Calculated properties

Within r2SCAN+rVV10, NaInTe2 (space group I4/mcm) is found to have a density ρ of 5.29 g/cm^3, an energy above the convex hull of competing phases of -20 meV/atom and an atomization energy per atom of 2.93 eV/atom.